[hybrid DFT (HSE06)] wurtzite AlN in P63mc, Mg on Al's site next to interstitial H, charge -1, spin 1/2, about Cs symmetry, nucleus: Al with 4 N at 1.87 to 1.92 Å and 1 H at 1.97 Å, 1.97 Å from the atom with the most spin, mean of 2 alike (remark: this charge is never the stable one): ²⁷Al quadrupolar coupling constant = -1.72 MHz, electric field gradient asymmetry parameter = 0.43, atomic spin population (Voronoi partitioning) = 0.004 electrons, l = 0 projected spin population in the atom's PAW sphere = -0.002 electrons, p-projected spin magnetization within the atom's PAW sphere = -0.003 electrons, integrated d spin density inside the atomic PAW sphere = 0.007 electrons